r²SCAN+D3(BJ) predicts that neutral Mg on the Ti site in orthorhombic Mg2TiO4 (magnesium orthotitanate) (Pbam, orthorhombic) (28 atoms per supercell, pure elements as reference) has an E_form of 7.15 eV.
SG4 predicts that neutral Yb on the Cu site in monoclinic Yb3Cu4Si4 (C2/m, monoclinic) (33 atoms per supercell, pure elements as reference) (remark: doubtful: it includes the strain energy of another functional's geometry) has an E_form of 0.92 eV.
SOGGA gives a neutral O interstitial in hexagonal SrAuAs (P-6m2, hexagonal) (36 atoms per supercell, pure elements as reference) (remark: doubtful: it includes the strain energy of another functional's geometry) an E_form of -2.37 eV.
DFT-r2SCAN gives a neutral missing Te atom in rhombohedral SrLaTeSe (R3m, rhombohedral) (28 atoms per supercell, pure elements as reference) an E_form of 4.46 eV.
DFT-PBEsol predicts that a neutral missing Co atom (site 2 of 5) in orthorhombic LaHfCo10 (Pmmm, orthorhombic) (24 atoms per supercell, pure elements as reference) has an E_form of 1.57 eV.
PET-MAD-S 1.6 (machine-learned potential) predicts that a neutral missing Ge atom (site 3 of 4) in monoclinic Y4Ge7 (P21, monoclinic) (Y-rich limit, 44-atom supercell) (remark: doubtful) has an E_form of -1.34 eV.
DFT-PBEsol predicts that a neutral Li interstitial in trigonal Te (P3121) (27-atom cell, from the pure elements) (remark: doubtful) has an E_form of -0.74 eV.
DFT-HSE06 gives a neutral missing Zn atom (site 1 of 2) in tetragonal MgCdZn2O4 (I-4, tetragonal) (32 atoms per supercell, pure elements as reference) an E_form of 6.33 eV.